| formula | system | method | mean electron effective mass [m_e] |
|---|---|---|---|
| ScSbS₃ | sheet | GGA-PBEsol | 0.28 |